First-principles data

| compound | space group | functional | bulk modulus [GPa] |
|---|---|---|---|
| Hf3 N3 Zr1 | No. 217 | r2SCAN meta-GGA | 222 |